According to DFT-r2SCAN, vanadium on the aluminum sublattice at a threading mixed dislocation with b = 1/3⟨11-23⟩ in AlN in P63mc, hexagonal (Burgers vector b = 1/3⟨11-23⟩, ξ ∥ [0001], glide plane (1-100), most stable core structure found, defect spacing of 10.0 Å along the dislocation line) has a nearest-neighbor distance of V at the dislocation core, charge state 0 of 2.00 Å, a q_Löwdin(V) at the dislocation core, defect charge q = 0 of 1.24 e, a Hirshfeld magnetic moment of V at the dislocation core in charge state 0 of 1.73 μ_B, a lowest-energy site to core center distance (q = 0) of 3.8 Å and an excess Voronoi volume, in the undecorated dislocation core, of the lowest-energy site for defect charge 0 of 15.1 %.